Simulation summary

compound & space group & case & theory & ΔHf [eV atom⁻¹] \\
\hline
Zr18O11 & Cmc21 & no spin & DFT-r2SCAN & -2.21 \\